| formula | space group | case | theory | magnetic moment [μ_B/atom] |
|---|---|---|---|---|
| Ni5Si(010) surface | #65 | 20.4 Å film | r2SCAN meta-GGA | 0.31 |
| NiCo4Ru(110) surface | #38 | 4.3 Å film | HSE06 hybrid DFT | 1.85 |